With r2SCAN+rVV10, we obtain for Pca2₁ ZrO2 with 9.38% Be on cation sites, compensated by vacancies on 4.69% of O sites (fully relaxed Zr29Be3O61 supercell, one special quasi-random structure) (remark: not checked against measurements; a more distorted form of the stress-free polar phase is lower) a bulk modulus (Voigt–Reuss–Hill average) of 194 GPa and a shear modulus (Voigt–Reuss–Hill average) of 84 GPa.
Calculations on vacancy-assisted Ru migration in molybdenum monocarbide in P-6m2, hexagonal (C-site substitutional–vacancy pair, vacancy also on the C site) with RPBE on r2SCAN geometries (remark: not checked against measurements; may not be converged with the cell's size; the host rearranges differently round the pair and the lone vacancy) yield an E_b(solute–vacancy), with E_b > 0 for attraction of 1.30 eV.
With DFT-PBEsol, we obtain for a rutile TiO2/SiO2 (110) superlattice (2 and 2 cation planes in turn, stress-free, space group Pma2, the ideal rutile cell's axes a ≤ b, single domain at 0 K and fixed strain) (remark: the same calculation in r2SCAN+rVV10 missed its lab check; functionals disagree on whether it's polar; the cell is polar, so this may be a frozen ferroelectric's response; undoped rutile TiO2 comes out much too soft) a lowest principal value of the static dielectric constant κ of 24.4, an intermediate principal static dielectric constant of 43.2 and a static dielectric constant ε_s (largest principal component) of 97.6.
With PBEsol on HSE06 geometries, we obtain for a Ti_Hf center in ordered Hf0.5Zr0.5O2 in Pc, monoclinic (polar orthorhombic phase, Hf and Zr in alternate (001) planes, charge -2, spin 1, about C1 symmetry, nucleus: Ti with 7 O at 2.15 to 2.41 Å, part of the defect and with the most spin) (remark: transition-metal guests' couplings missed their lab check; much of the isotropic part may be the PAW potential's error; the orbital term is left out, and may be large) an isotropic HFCC of titanium-47 of 28.5 MHz.